First-principles data

## RbYFeBr6 [C2]
HSE06 results
calculated minimum vertical gap between the valence and conduction bands: 3.83 eV